First-principles data

[r2SCAN meta-GGA] BeTe4Zn3 (P-43m), +3% biaxial strain in the (001) plane, other dimensions held: average nearest-neighbor distance = 2.596 Å, smallest first-neighbour distance of beryllium = 2.541 Å, maximum distance from Be to its first-shell neighbors = 2.541 Å
[GGA-PBEsol] CGeSi2 (Pmn21), +2.4% uniaxial strain along [010]: DOS within ~0.2 eV of EF = 0.199 states/eV per atom, strain energy = 3.013 meV/atom, uniaxial tensile stress (negative in compression) = 1.381 GPa
[AM05] Ba4Zn (I4/m): DOS within ~0.2 eV of EF = 1.301 states/eV per atom
[GGA-PBEsol] AuInS2 (P-4m2) (remark: without LO-TO splitting): highest-frequency Γ mode without LO–TO splitting = 287 cm⁻¹
[LDA+SOC] PrRhSi (P4/nmm) (remark: 4f levels left out): calculated band gap Eg = 0.00 eV
[r2SCAN meta-GGA] F4O2OsRb2 (C2/m), +0.75% shear strain between [010] and [100]: strain energy = 0.048 meV/atom, shear stress component = 0.126 GPa
[HSE06 hybrid DFT] V3Zn6Al2Ga (C2/m), at 6 GPa: atomic volume = 13.3 Å^3/atom
[SCAN0] CdInAlO4 (Imma): calculated band gap Eg = 4.07 eV